Calculated properties

Mn2CoNi5 (P4/mmm, no. 123), neutral Mn vacancy (next to 4 Co and 8 Ni), 32-atom cell / DFT-r2SCAN / electronic density of states near the Fermi level (within about 0.4 eV) 0.694 states/eV per atom / spin polarization near the Fermi level -45.43 % / total spin magnetic moment of the cell 46.14 μB / maximum spin magnetic moment on a single atom 3.703 μB
V5Se4 (I4/m, no. 87), Si-for-vanadium substitution (12-fold site), 6.67% Si / AM05 / electronic density of states near the Fermi level (within about 0.4 eV) 0.707 states/eV per atom
NbMo2RuN4 (P3m1), neutral Ru-on-Mo antisite (site 2 of 2), 32-atom cell / optB88-vdW / electronic density of states near the Fermi level (within about 0.4 eV) 0.537 states/eV per atom
B2 CoAl, Hf-for-Al substitution, 12.5% Hf / DFT-PBEsol / electronic density of states near the Fermi level (within about 0.4 eV) 0.554 states/eV per atom / spin polarization near the Fermi level 8.45 % / maximum spin magnetic moment on a single atom 0.128 μB
RuRhPt6 (P4/mmm), neutral Pt-on-Ru antisite, 32-atom cell / DFT-r2SCAN / electronic density of states near the Fermi level (within about 0.4 eV) 1.447 states/eV per atom
RhCu3Al6 (P3m1, no. 156), Sn-for-Al substitution (site 1 of 6), 1 in 18 / optB88-vdW / electronic density of states near the Fermi level (within about 0.4 eV) 0.219 states/eV per atom
Ni2CuAl (I-4m2, no. 119), Au-for-Ni substitution (site 1 of 2), 1 in 16 / DFT-PBEsol / electronic density of states near the Fermi level (within about 0.4 eV) 0.665 states/eV per atom
B2 PdCu, Si-for-Cu substitution, 25% Si / r²SCAN-L / electronic density of states near the Fermi level (within about 0.4 eV) 0.389 states/eV per atom